BiLi2O6Ta (R3)
functional: r²SCAN
volume: 11 Å³ per atom